First-principles data

With PBE, we obtain for LaAlO₃ (lanthanum aluminate) (I4/mcm, No. 140) (at 2 GPa) (remark: doubtful: it includes the strain energy of another functional's geometry) an enthalpy difference with respect to the Imma structure of 0.340 meV/atom.
With r2SCAN, we obtain for SnSi₂ (I4/mmm, No. 139) (at 3 GPa) (remark: doubtful: it includes the strain energy of another functional's geometry) an enthalpy difference with respect to the Imma structure of 346.4 meV/atom.